With PBEsol ΔSCF on r²SCAN+rVV10 geometries, we obtain for a surface Hf atom (bonded to 6 O, and to C of the adsorbate; 0.7 Å below the adsorbate-free surface's top heavy atom) beside the adsorbed product of the step GaEt3 → GaEt2* + Et* on bare monoclinic HfO2(-111) (coverage 0.76 per nm²) (remark: its lab check passed, but had no case like this; the product may have lower forms; less sure for a transition metal in a compound) a Hf 4f7/2 binding energy shift relative to the substrate peak of -0.43 eV.